Computed values

When the O_i-Y_Al associate in corundum (alumina) (ground-state configuration in each charge state) is calculated with HSE06 (remark: the supercell may bias an open shell's anisotropy; not checked against measurements), the biaxial strain coefficient of the formation energy ((001) plane, tensile strain positive) in charge state +2, Fermi energy at the valence-band maximum is -572 meV/%, the minimum ∂E_form/∂ε over orientations, uniaxial tension along [100] with lateral relaxation, charge state +2, Fermi level at Ev is -262 meV/% and the max ∂E_form/∂ε for [100] uniaxial stress, tension positive, maximum taken over orientations, charge state q = +2, εF = VBM is -154 meV/%.

We ran r²SCAN on a Cr_Ge center in tetragonal germanium dioxide (ground-state configuration in each charge state) (remark: the supercell may bias an open shell's anisotropy; not checked against measurements) and found that its biaxial strain coefficient of the formation energy ((001) plane, tensile strain positive) in charge state +1, Fermi energy at the valence-band maximum is 4 meV/% and its strain sensitivity of the charged-state formation energy at the VBM, q = +1, uniaxial tensile stress along [100], signed per unit tensile strain is 1 meV/%.